Calculated properties

Formula & Space group & Case & Theory & Result \\
\hline
Heusler Co$_2$FeGe & Fm-3m, cubic & Al incorporated on the Fe sublattice, 1 in 8 & GGA-PBEsol & DOS within ~0.4 eV of E$_F$ 1.030 states/eV per atom; net magnetic moment of the simulation cell (spin only) 40.42 μ_B; maximum spin magnetic moment on a single atom 2.795 μ_B \\
Cs$_2$NiH$_4$ (cesium nickel hydride) & I4/mmm, tetragonal & - & LDA & calculated E$_{gap}$ 1.08 eV \\